Simulation summary

With rev-vdW-DF2, we obtain for a two-dimensional structure of WSe2 (bilayer, one layer rotated by 180°, Se at the hollow site) a lattice constant a of 3.302 Å, a mean distance to the nearest neighbour of 2.543 Å, a height between the outermost atoms of 10.07 Å and a spacing of the two layers' centres of 6.708 Å.
With HSEsol, we obtain for ScAlIn2N4 (P2/m) (1 + 1 superlattice) a calculated band gap of 1.82 eV.
With PBE+D3(BJ), we obtain for ZrBr4 (P2/c) (remark: doubtful) a mean electron mass of 2.78 m_e.
With MACE-MPA-0 (machine-learned potential), we obtain for LaYSc2O6 (No. 187) ((2,2) superlattice) an energy of formation of -3.65 eV/atom.